{"formula": "lithium dysprosium vanadium oxide (LiDy2VO6)", "sg": "Pm", "case": "(1 1 -1)-oriented surface", "xc": "DFT-r2SCAN", "remark": "may be polar", "surface energy [J/m2]": 0.92}
{"formula": "technetium tetrafluoride(1 0 2)", "sg": "I4/mmm", "xc": "r²SCAN+rVV10", "remark": "may be polar", "surface energy [J/m2]": 0.52}
{"formula": "hafnium molybdenum carbide (Hf2Mo2C3)", "sg": "C2/m", "case": "(1 0 1)-oriented surface", "xc": "DFT-r2SCAN", "surface energy [J/m2]": 2.22}
{"formula": "La2MoO6", "sg": "I41/acd", "case": "(116) surface", "xc": "DFT-r2SCAN", "surface energy [J/m2]": 0.59}